Computed values

When monoclinic Na3NpS6Sc2 (C2/m) is calculated with r2SCAN, the mean Bader charge (Na) is 0.86 e, the mean Bader charge (Sc) is 1.88 e, the mean Bader charge (Np) is 1.89 e and the mean Bader charge (S) is -1.37 e. When orthorhombic AuCdCsTe2 (Cmme) is calculated with r2SCAN+rVV10 shifted to the HSE06 gap, the refractive index at 589 nm (along a) is 2.66, the refractive index at 589 nm (along b) is 2.74 and the refractive index at 589 nm (along c) is 2.80.